Calculated properties

1. Be2TeSe (I-42d), self-trapped electron: DFT-r2SCAN (remark: no self-trapped carrier was found) polaron stabilization energy 0.00 eV
2. wolframite-type gallium tantalate, hydrogen at an interstitial site (H_i): r²SCAN with HSE06 band edges (remark: further charges may be stable) 300 K emission peak width (FWHM) for capture of a VBM hole by the 0 charge state 0.68 eV
3. marcasite-type FeSe2 (Pnnm), F on Se's site, in the growth that favours it most: r²SCAN with HSE06 band edges defect formation energy of the +1 charge state for EF at the valence band edge 1.90 eV, defect formation energy of the 0 charge state for EF at the valence band edge 2.33 eV, defect formation energy of the -1 charge state for EF at the valence band edge 3.25 eV, defect formation energy of the -2 charge state for EF at the valence band edge 4.43 eV, defect formation energy of the -3 charge state for EF at the valence band edge 6.66 eV
4. SrCuScS3 (Cmcm), Li on Sr's site: r²SCAN with HSE06 band edges (0/-) thermodynamic transition level above the valence band edge 0.03 eV, (0/-) thermodynamic transition level below the conduction band edge 1.86 eV
5. MgHf2O5 (Cmcm), hafnium self-interstitial (Hf_i): r²SCAN with HSE06 band edges (remark: further charges may be stable) unpaired electron count at charge +4 0.00, unpaired electron count at charge +3 1, unpaired electron count at charge +2 0.00, unpaired electron count at charge +1 1
6. CuBSe2 (Pna21), chromium-on-copper substitution (Cr_Cu): r²SCAN with HSE06 band edges (remark: further charges may be stable) photoluminescence linewidth at 300 K for recombination of a conduction-band electron with the defect in charge state +1 0.20 eV
7. WO3 (tungsten trioxide) (R-3c), (11-26) surface plane, top layer a half layer of O, then a half layer of W, a half layer of O and O: DFT-r2SCAN avg. surface energy γs 0.39 J/m^2, mean direction-averaged surface stress (tensile positive) -0.4 N/m
8. Cd2GeSiP4 (I-4), Ge on Cd's site, site 2a at 0 0 0, in the growth that favours it most: r²SCAN with HSE06 band edges formation energy (EF = Eg/2) 1.27 eV